An O atom (bonded to 1 In and 2 Ga; 2.52 Å from the defect) at an O vacancy holding one H (charge +1; as H on metal; the missing O was bonded to 2 In and 2 Zn; nearest metals Zn at 1.8 Å, Zn at 1.8 Å, In at 2.6 Å, In at 2.7 Å and Ga at 2.8 Å) in InGaZnO₄ quenched into the amorphous state at 270 K ps⁻¹ was studied in LAK on r2SCAN geometries (remark: such values missed their lab check; a learned potential made the glass), where its ¹⁷O C_Q equals 4.42 MHz.